Calculated properties

rigid-ion Morse (force field) predicts that ordered Mg0.5Zn0.5O (space group #8) has a V/N of 11.8 Å³/atom. PBE+U gives Ca3Gd2In2Sb6 (space group #55) a cell length a of 11.87 Å, a lattice constant b of 15.13 Å and a lattice constant c of 4.392 Å. SCAN gives Ni3Cu2Al5 (space group #123) (remark: doubtful: the k-mesh, or the interpolation on it, may be too coarse) a DOS near E_F (about ±0.2 eV) of 0.261 states/eV per atom. HSE06@PBE predicts that vacancy-ordered double perovskite Cs2PbCl6 (space group Fm-3m) has a calculated minimum direct energy gap of 2.546 eV. PBE0 gives ordered MgPbTe0.5Se1.5 (space group #160) a calculated electronic band gap of 2.29 eV. DFT-r2SCAN predicts that KSrHfBiO6 (space group F-43m) (+2.25% biaxial strain in the (001) plane, other dimensions held) has a calculated electronic band gap of 1.55 eV. PET-MAD-S 1.6 (machine-learned potential) predicts that Co2C (space group #58) (+4.5% shear strain between [001] and [010]) has an E_strain of 5.434 meV/atom and a tangential stress of 4.349 GPa. DFT-PBEsol predicts that GdGa2AlO6 (space group #146) has a highest spin magnetic moment among all atomic sites of 6.776 μB. DFT (LDA) predicts that rock-salt MgS has a hole effective mass m_h* harmonically averaged over directions of 0.482 mₑ. DFT-PBEsol gives Nb3Mo3C4 (space group #99) (+0.8% biaxial strain in the (001) plane) a DOS near E_F (about ±0.2 eV) of 0.466 states/eV per atom, an E_strain of 2.794 meV/atom and a mean in-plane stress (negative in compression) of 4.814 GPa. DFT-PBEsol predicts that In2AlSbAs2 (space group Imm2) (on the lattice of In2GaSbAs2) has an average nearest-neighbor distance of 2.551 Å and an average nearest-neighbor distance at the 4-coordinate Al site of 2.556 Å. rSCAN predicts that ordered CsCl0.5Br0.5 (space group #99) (remark: doubtful: it includes the strain energy of another functional's geometry) has a formation energy from the elements of -2.13 eV/atom. revTPSS predicts that AgGaOSe (space group #160) (on the lattice of AgGaOS) (remark: doubtful) has a ⟨v_F⟩ of 4.592 10⁵ m/s. GFN1-xTB (tight binding) gives ordered W0.75Mo0.25S0.5Se1.5 (space group #6) a calculated electronic band gap of 1.26 eV. WC predicts that ZrSi5C6 (space group #157) has a hole effective mass m_h* harmonically averaged over directions of 1.091 mₑ. DFT-PBEsol gives ordered Mg0.5Cd0.5SnO3 (space group #146) (+2% uniaxial strain along [1-100], other dimensions held) an electron effective mass of 0.22 mₑ.